Simulation summary

cubic calcium nitride fluoride (Fd-3m) was studied in r2SCAN+D3(BJ)-ATM, where its orientationally averaged electronic relative permittivity εr,∞ equals 4.033, its long-wavelength index of refraction (isotropic average) equals 2.008 and its optical anisotropy Δn (ne − no) equals 0.000.
rhombohedral NiPt (R-3m) (+2.25% biaxial strain in the (10-10) plane, other dimensions held) was studied in EAM (force field), where its E_strained − E_unstrained equals 17.73 meV per atom and its avg. in-plane stress (+ = tension) equals 9.514 GPa.